Computed values

- gaseous O2, name: oxygen: ωB97X-D3(BJ) charge on each oxygen atom by Hirshfeld partitioning 0.00 e, Hirshfeld Nα − Nβ for each O atom 1